crystal	case	method	remark	Ē_f per adsorbate (θ = 0.8 nm⁻², zero of energy: CH$_4$(g), H$_2$O(g), H$_2$(g)) [eV]	Ē_f per adsorbate (θ = 2.5 nm⁻², zero of energy: CH$_4$(g), H$_2$O(g), H$_2$(g)) [eV]	Ē_f per adsorbate (θ = 4.1 nm⁻², zero of energy: CH$_4$(g), H$_2$O(g), H$_2$(g)) [eV]	Ē_f per adsorbate (θ = 5.8 nm⁻², zero of energy: CH$_4$(g), H$_2$O(g), H$_2$(g)) [eV]
an adlayer of CH3O on Al-terminated Ni2Al3(10-11)	1.21 nm² cell	r2SCAN+rVV10//rev-vdW-DF2	not checked against measurements	-0.79	-0.68	-0.59	-0.53